Computed values

Q: What does PBEsol on r2SCAN geometries give for an extra La atom in amorphous Mo2C (relaxed from the largest voids, mean over sites) (remark: not checked against measurements; a learned potential made the glass)?
A: The E_sol (ref. bulk La) is 1.47 eV.

Q: What does r2SCAN+rVV10 give for the band of the rock of CH3 bonded to C (mixed with the rock of CH3 bonded to N; the higher in wavenumber of 2 such; 2 modes per cell) at the reacting site after the step N-H* + Hf(NEtMe)4 → N-Hf(NEtMe)3* + HNEtMe on saturated AlN(10-10) with one Al–NH2 bond per topmost Al and one N–H bond per topmost N (0.9 nm² cell) (remark: noisy force constants; the product may have lower forms)?
A: The participation of the named motion in the band is 45 %.

Q: What does PBEsol on HSE06 geometries give for the In_Hf-F_O associate in baddeleyite-type HfO2 (charge +1, spin 1/2, on the O site with 3 Hf at a mean 2.08 Å, about C1 symmetry, nucleus: F with 2 Hf at 2.13 to 2.15 Å and 1 In at 2.38 Å, part of the defect, 2.8 Å from the atom with the most spin) (remark: in a test radical the isotropic part was over 25% off the all-electron value)?
A: The a_iso(¹⁹F) is -3.40 MHz and the axial component b of the fluorine-19 hyperfine interaction (A∥ = a_iso + 2b) is 5.37 MHz.

Task: estimate the rev-vdW-DF2 result for SiH2Cl on silicon-terminated tetragonal MoSi2(112) with a pre-existing CO coverage of 9.7 per nm² (1.24 nm² cell) (remark: the surface itself rearranges; the layer rearranges into a lower form than its reference; an adsorbed state may be short-lived; the layer has a lower arrangement that the search missed; may include a further rebuilding of the surface).
Answer: net Bader charge of the adsorbate 0.06 e, work-function difference between the surface with and without the adsorbate -0.28 eV and maximum harmonic vibrational wavenumber of the adsorbate 2193 cm⁻¹

Q: What does r2SCAN give for interstitial Br diffusion in BN (F-43m) (path: the lowest for long-range travel, charge -1) (remark: a rival form or path lies close; not checked against measurements)?
A: The migration barrier at a hydrostatic volumetric strain of -1.5% is 4.141 eV, the migration barrier at a hydrostatic volumetric strain of +1.5% is 4.316 eV, the migration energy at +2% biaxial strain in the (001) plane for the most favorable orientation is 4.631 eV and the migration energy at +1% strain under uniaxial stress along [110], most favorable orientation is 4.428 eV.

Q: What does HSE06 on r2SCAN geometries give for a Ga atom (bonded to 4 O; 2.72 Å from the defect) at interstitial H (charge -1; as H on metal; nearest metals Ga at 1.5 Å, Zn at 2.1 Å, Ga at 2.7 Å, Zn at 2.9 Å and Ga at 3.1 Å) in amorphous Ga-Zn mixed oxide with a molar Ga-to-Zn ratio of 1:1 (remark: such values missed their lab check; a learned potential made the glass; usually not the lowest form at this charge; includes a lasting rearrangement of the glass; the sign means little, as η is near 1)?
A: The nuclear quadrupole coupling constant C_Q of ⁷¹Ga is -12.1 MHz.

Q: What does PBEsol with a finer k-mesh on r2SCAN+rVV10 geometries give for the short-circuited Pt/o-Hf0.5Zr0.5O2/Pt heterostructure (polar Pca2_1 phase, all layers (111)-oriented) (6 cation planes thick, ordered alloy, fcc Pt strained to fit the film, abrupt single-domain model, polarization counted from cubic fluorite, with 1/2 O added for each outermost cation at its top interface, polarized away from the top interface) (remark: not checked against measurements; an electrode reconstructed; an electrode reconstructed in the reference capacitor; includes any change in the interface's reconstruction)?
A: The uncorrected reaction energy for adding oxygen to the stoichiometric interface from O2 at 0 K is -0.83 eV per O added.

Task: estimate the LAK with a full core hole on r2SCAN geometries result for an O atom (neighbours Ga at 1.86 Å (which has 4 O), Ga at 1.92 Å (5 O), In at 2.13 Å (5 O)) in non-crystalline In–Ga–Zn oxide with [In]:[Ga]:[Zn] = 1:3:2 (defect-free, quenched sample 7, 1 eV broadening, energy scale calibrated to ZnO's measured peak) (remark: not checked against measurements; a learned potential made the glass).
Answer: maximum cross section σ_max of the sole O K-edge absorption peak 1.60 Mb

Task: estimate the binary-encounter-Bethe (BEB) theory on G0W0 levels//ωB97X-D3(BJ) result for gaseous TeHMe (name: hydrido(methyl)tellurium) (remark: not checked against measurements).
Answer: k_ion (Maxwellian electrons, kBT = 2 eV) 7.4e-16 m³/s, k_ion (Maxwellian electrons, kBT = 3 eV) 4.3e-15 m³/s, k_ion (Maxwellian electrons, kBT = 5 eV) 2.1e-14 m³/s and k_ion (Maxwellian electrons, kBT = 10 eV) 8.6e-14 m³/s

Q: What does rev-vdW-DF2 give for the band of the bend of OH bonded to Ru (one mode per cell) at the reacting site after the step O-Ru(C5H5)* + H2O + H2O → O-Ru(OH)* + CpH + H2O (earlier: RuCp2 binds at O-H and loses Cp as CpH) on SiO2(101) (α-cristobalite, 4.9 single silanols/nm²) (1.6 nm² cell) (remark: such values missed their lab check in r2SCAN+rVV10; the product may have lower forms)?
A: The harmonic wavenumber is 582 cm⁻¹.

Q: What does PBE0-D3(BJ)//ωB97X-D3(BJ) give for the gas-phase dissociative ionization e⁻ + ScH(NEtMe)2 → Sc(NEtMe)2 + H⁺ + 2 e⁻ (remark: not checked against measurements)?
A: The thermodynamic threshold (T = 0 K) is 16.65 eV.

Task: estimate the HSE06 result for In on Ga's site next to a vacancy of O in β-Ga2O3 (C2/m) (charge +1, spin 1/2, on the Ga site with 4 O at a mean 1.84 Å and the O site with 3 Ga at a mean 1.91 Å, about Cs symmetry, nucleus: O with 2 Ga at 1.82 to 1.92 Å and 1 In at 2.05 Å, 2.05 Å from the atom with the most spin, mean of 2 alike) (remark: this charge is never the stable one).
Answer: site-projected net spin of p character (PAW sphere) 0.051 electrons

Q: What does r2SCAN+rVV10//rev-vdW-DF2 give for HCOOH adsorbed on Ru(10-15) precovered with 5.9 C2H5 per nm² (1.35 nm² cell) (remark: the same calculation in rev-vdW-DF2 missed its lab check on clean surfaces; the layer rearranges into a higher form than its reference, and a lower one may exist; an adsorbed state may be short-lived; the layer has a lower arrangement that the search missed; the search may have missed a lower arrangement of the layer)?
A: The adsorption energy relative to that on the clean surface (positive = destabilized) is 0.91 eV.

Q: What does PBEsol give for Co (P63/mmc) (in tension along [2-1-13], other stresses relaxed) (remark: past the first instability in PBEsol)?
A: The transverse strain along [01-10] at 8.8% tensile strain is -0.8 %, the transverse strain along [01-10] at 10% tensile strain is -0.7 %, the transverse strain along [01-10] at 10.6% tensile strain is -0.6 %, the transverse strain along [01-10] at 11.2% tensile strain is -0.5 %, the transverse strain along [01-10] at 11.9% tensile strain is -0.3 % and the transverse strain along [01-10] at 12.5% tensile strain is 0.0 %.

Q: What does LAK on r2SCAN geometries give for an O atom (bonded to 2 In and 2 Zn; 3.13 Å from the defect) at interstitial H (charge -1; as H on metal; nearest metals Zn at 1.7 Å, In at 1.9 Å, In at 2.3 Å, In at 3.1 Å and In at 3.4 Å) in amorphous In-Zn mixed oxide with a molar In-to-Zn ratio of 5:1 (remark: such values missed their lab check; a learned potential made the glass; usually not the lowest form at this charge)?
A: The NQCC C_Q for ¹⁷O is -2.87 MHz.

Q: What does PBE0-D3(BJ) on r2SCAN+rVV10 geometries give for the reaction Al-O + H2 → Al-H + H-O of one molecule with one Al-O bond in amorphous Zr2Al2O7 (lowest found in a search over such bonds) (remark: the same calculation in r2SCAN+rVV10 missed its lab check on reaction energies; a learned potential made the glass; the search is unsure in glasses with a metal)?
A: The reaction energy relative to the gas-phase molecule and the pristine glass (negative = exothermic) is 0.55 eV.